First-principles data

## Al3PAs2 [P3m1], (11-20) surface plane, film 9.9 angstroms in thickness
PBEsol results
ionisation energy: 5.46 eV

## hcp Tl, (11-20) surface plane, film 5.2 angstroms in thickness
PBEsol results
mean distance to the closest neighbouring atom: 3.343 Å
z_max − z_min of the slab's atomic positions: 3.423 Å
minimum atomic pair distance r_min: 3.326 Å

## In2GaP2As [Imm2], (010) surface plane, film 12.2 angstroms in thickness
PBE results
calculated minimum vertical band gap: 1.050 eV

## CsCl-type PdIn, (110) surface plane, film 9.2 angstroms in thickness
PBEsol results
mean distance to the closest neighbouring atom: 2.750 Å
z_max − z_min of the slab's atomic positions: 7.139 Å
minimum atomic pair distance r_min: 2.698 Å

## WS2 [P6_3/mmc]
PBE+D3(BJ) results
E_form: -0.96 eV per atom
observed: formation enthalpy = -259.4 kJ/mol (hexagonal, 298 K)

## InGaNAs [P3m1], (11-20) surface plane, film 3.8 angstroms in thickness
PET-MAD-S 1.6 (machine-learned potential) results
surface energy σ: 0.49 J m⁻²

## Al3Ag [Pm-3m], (111) surface plane, film 14.1 angstroms in thickness
PBE results
remark: doubtful
electronic density of states near the Fermi level (within about 0.2 eV): 0.441 states/eV per atom

## AlGa7Te4Se4, sheet
PBE0@PBE results
remark: doubtful
E_vac − E_CBM: 3.14 eV

## In5GaN6 [P31m], (10-10) surface plane, film 15.6 angstroms in thickness
HSE06 results
E_vac − E_CBM: 4.50 eV

## ScS [R-3m], under +3% of biaxial strain in the (111) plane
PBE results
a-axis length: 3.803 Å
c-axis length: 8.752 Å

## Ge3SSeTe [P3m1], (11-20) surface, 5.9 Å film
LDA results
ionisation energy: 4.87 eV

## RuO2 [P42/mnm], neutral O vacancy, 24-atom cell, Ru-rich
PBE results
defect formation enthalpy ΔHf: 2.02 eV